First-principles data

Formula, Space group, System, lab value, Functional, Remark, Intrinsic resistivity at 300 K [micro-ohm cm]
Ta₃TiC₂Sn₂, P3m1, -, -, r²SCAN, -, 20.2
TiTaWMo, Cmm2, -, -, r²SCAN, -, 20.5
hcp Cd, P63/mmc, at 6 GPa, "Cd (hcp, P63/mmc) at ambient pressure: resistivity = 6.8 μΩ cm", GGA-PBEsol, "doubtful: the k-mesh, or the interpolation on it, may be too coarse", 6.0
C15 SrPd₂, -, -, -, r²SCAN, -, 19.0